First-principles data

crystal & space group & system & method & cell volume per atom [Å3/atom] \\
\hline
Ca2LaTaO6 & R-3 & -0.8% biaxial strain in the (0001) plane & r2SCAN+rVV10 & 14 \\
Ta2WRh & Fm-3m & - & DFT-HSE06 & 16 \\